Computed values

r2SCAN run on Ag4MgSc3 in P4/mmm, no. 123 finished: energy of formation = -0.25 eV per atom
r2SCAN run on NiGd2P2 in P6_3/mmc, no. 194 finished: energy of formation = -1.47 eV per atom
r2SCAN run on Cr2PrSi2C in P4/mmm, no. 123 finished: energy of formation = -0.41 eV per atom
r2SCAN run on Ag4GeTe4 in P2_1/c, no. 14 finished: energy of formation = -0.08 eV per atom
r2SCAN run on InGa3O6 in R3 finished: energy of formation = -1.99 eV per atom
r2SCAN run on Hf2NiN2 in I4/mmm, no. 139 finished: energy of formation = -1.59 eV per atom
r2SCAN run on C15 Co2Nb in Fd-3m, no. 227 finished: energy of formation = -0.07 eV per atom [lab value: formation enthalpy -13.7 kcal/mol, or -0.198 eV/atom (298 K)]
r2SCAN+rVV10 run on CdMg2TeS2 in Cmc2_1, no. 36 finished: energy of formation = -1.20 eV per atom
r2SCAN run on RbBSe3 in P21/c finished: energy of formation = -0.67 eV per atom
r2SCAN run on Na3GaF6 (sodium hexafluorogallate) in P2_1/c, no. 14 finished: energy of formation = -3.02 eV per atom
r2SCAN run on ZrSc2C2 in P-3m1, no. 164 finished: energy of formation = -0.76 eV per atom
r2SCAN+rVV10 run on SnHgAg2Te3S in Cm, no. 8 finished: energy of formation = -0.17 eV per atom
HSE06+D3 run on Sb2TeS2 in R3m, no. 160 finished: energy of formation = -0.20 eV per atom
r2SCAN run on Tl2IrMg6 in P-62m, no. 189 finished: energy of formation = -0.20 eV per atom
r2SCAN run on Ru2HfSc in Fm-3m, no. 225 finished: energy of formation = -0.79 eV per atom
r2SCAN run on Al8W3 in C2/m, no. 12, spin-unpolarized finished: energy of formation = -0.10 eV per atom
r2SCAN run on Mn2Fe3Al4 in P-3m1 finished: energy of formation = -0.23 eV per atom
r2SCAN run on FeCaF5 in P2_1/c, no. 14 finished: energy of formation = -3.30 eV per atom
r2SCAN+rVV10 run on HgAg2GeSe3S in Cm, no. 8 finished: energy of formation = -0.23 eV per atom
r2SCAN run on AlHf3 in P6_3/mmc, no. 194 finished: energy of formation = -0.24 eV per atom
r2SCAN run on Cu2Ta4O11 in C2/c finished: energy of formation = -2.60 eV per atom
r2SCAN+U run on olivine manganese(II) orthogermanate finished: energy of formation = -2.01 eV per atom
r2SCAN+rVV10 run on SrLa4Te5 in I4/m finished: energy of formation = -1.86 eV per atom
r2SCAN run on Hf2CN4 in P-3m1, no. 164 finished: energy of formation = -1.29 eV per atom